{"formula": "AgPtSc₂", "sg": "P4/mmm", "xc": "SOGGA", "remark": "doubtful", "D(E) averaged from about 0.2 eV below to about 0.2 eV above E_F [states/eV per atom]": 0.717, "avg. Fermi velocity v_F [10⁵ m/s]": 5.115}